Compound  Space group  Functional  Volume [Å³/atom]
ScZnO  R-3  r²SCAN  14